Calculated properties

r2SCAN run on magnesium nitrate (Mg(NO₃)₂) [Pa3̄, No. 205] finished: mean Mg Bader volume = 4.9 Å³, mean N Bader volume = 5.7 Å³, mean O Bader volume = 14.5 Å³
r2SCAN run on Pt₂InGe₂ [C2/m, No. 12] finished: mean Pt Bader volume = 21.2 Å³, mean In Bader volume = 19.1 Å³, mean Ge Bader volume = 15.6 Å³
r2SCAN run on Ba4Ag3Sn [Pmm2] finished: mean Ba Bader volume = 34.1 Å³, mean Ag Bader volume = 39.2 Å³, mean Sn Bader volume = 45.8 Å³
r2SCAN run on Cu₄Al₃ [R3̄, No. 148] finished: mean Cu Bader volume = 16.5 Å³, mean Al Bader volume = 7.5 Å³
r2SCAN run on Pd₁₅Sn₄Te [P4/mmm, No. 123] finished: mean Pd Bader volume = 16.1 Å³, mean Sn Bader volume = 15.6 Å³, mean Te Bader volume = 19.2 Å³
r²SCAN+rVV10 run on Sr2CaSe3 [Immm] finished: mean Sr Bader volume = 19.1 Å³, mean Ca Bader volume = 14.5 Å³, mean Se Bader volume = 40.2 Å³
r²SCAN+rVV10 run on KHC₄O₄F₂ [Pbcm, No. 57] finished: mean K Bader volume = 19.5 Å³, mean H Bader volume = 1.1 Å³, mean C Bader volume = 6.4 Å³, mean O Bader volume = 16.4 Å³, mean F Bader volume = 14.0 Å³
r2SCAN run on Pt₅GaBi [P4/mmm, No. 123] finished: mean Pt Bader volume = 18.3 Å³, mean Ga Bader volume = 10.1 Å³, mean Bi Bader volume = 20.4 Å³
r2SCAN run on SrF [Fddd] finished: mean Sr Bader volume = 29.3 Å³, mean F Bader volume = 16.9 Å³
r2SCAN run on CsLiMo₃O₁₀ [Pnma, No. 62] finished: mean Cs Bader volume = 35.2 Å³, mean Li Bader volume = 3.3 Å³, mean Mo Bader volume = 9.2 Å³, mean O Bader volume = 15.8 Å³
r²SCAN+rVV10 run on LiHBrCl [Cm, No. 8] finished: mean Li Bader volume = 3.8 Å³, mean H Bader volume = 3.8 Å³, mean Br Bader volume = 42.7 Å³, mean Cl Bader volume = 36.2 Å³
r2SCAN run on YZrIn₂ [Pmmm, No. 47] finished: mean Y Bader volume = 18.1 Å³, mean Zr Bader volume = 19.6 Å³, mean In Bader volume = 29.2 Å³
r²SCAN+U run on AgFeP₂O₇ [P2₁/c, No. 14] finished: mean Ag Bader volume = 19.3 Å³, mean Fe Bader volume = 7.5 Å³, mean P Bader volume = 2.8 Å³, mean O Bader volume = 14.2 Å³
r2SCAN run on CoSn2 [Cmce] finished: mean Co Bader volume = 14.2 Å³, mean Sn Bader volume = 21.1 Å³
r²SCAN+rVV10 run on Ac2NBr3 [Ibam] finished: mean Ac Bader volume = 25.2 Å³, mean N Bader volume = 17.0 Å³, mean Br Bader volume = 36.7 Å³
r2SCAN run on K2MgPd2O6 [C2/m] finished: mean K Bader volume = 17.9 Å³, mean Mg Bader volume = 4.6 Å³, mean Pd Bader volume = 11.3 Å³, mean O Bader volume = 13.7 Å³